compound	symmetry	theory	result
La3Pd2In3	P-62m	r²SCAN	number of electrons in occupied 5d states per La atom 2.1; occupied La 5d band center relative to the Fermi level -2.10 eV; number of electrons in occupied 4f states per La atom 0.2; occupied La 4f band center relative to the Fermi level -1.59 eV; number of electrons in occupied 4d states per Pd atom 9.2; occupied Pd 4d band center relative to the Fermi level -3.25 eV
Ba3La2UAs6	C2/m	r2SCAN+rVV10	average Bader volume per Ba atom 28.8 Å³; average Bader volume per La atom 23.4 Å³; average Bader volume per U atom 20.9 Å³; average Bader volume per As atom 37.0 Å³
C7H7NO3	P-1	r2SCAN+rVV10	number of electrons in occupied 2p states per N atom 3.5; centroid of the occupied N 2p PDOS (E_VBM = 0) -5.84 eV
Ca2PdInO6	P2_1/c	r²SCAN	shear modulus 61.5 GPa; modulus of elasticity 163 GPa; Poisson's ratio ν 0.32; ρ 5.42 g/cm^3; bulk modulus B 154 GPa; universal anisotropic index 0.12
FrAgTl	P2_1/m	r²SCAN	E_form -0.04 eV/atom
Ruddlesden–Popper Sr2LaMn2O7	-	r2SCAN+U	bare conduction-electron plasma energy Ep 2.78 eV; minimum principal-axis bare plasma energy ħω_p,min 0.60 eV; lowest plasmon excitation energy 11.55 eV; solar absorptance at zero transmittance 73 %; visible light transmittance of a 10 nm film 82 %; hyperbolic bandwidth 0.94 eV
Au3GaAl	Pmmn	r²SCAN	number of electrons in occupied 3p states per Al atom 2.2; occupied Al 3p band center relative to the Fermi level -4.28 eV
CsNaLiAs	P2_1/m	HSE	calculated minimum vertical gap between the valence and conduction bands 1.09 eV; calculated Eg^SOC 1.08 eV
Ti3Rh4Cu	P4/mmm	r²SCAN	CIE L* 78; CIELAB a* (+ red, − green) 0.00; CIELAB yellow-blue coordinate b* -4; CIELAB chroma 4
Rb3TlNp2S6	C2/m	r2SCAN+rVV10	E_form -1.57 eV/atom
Ag3PtF7	Cm	r²SCAN	number of electrons in occupied 4d states per Ag atom 9.9; centroid of the occupied Ag 4d PDOS (E_VBM = 0) -1.36 eV; number of electrons in occupied 5d states per Pt atom 7.4; centroid of the occupied Pt 5d PDOS (E_VBM = 0) -4.15 eV; number of electrons in occupied 2p states per F atom 5.6; centroid of the occupied F 2p PDOS (E_VBM = 0) -4.46 eV
HfNi8	I4/mmm	r²SCAN	total spin moment M_spin with spin–orbit coupling (SOC) 3.32 μB per formula unit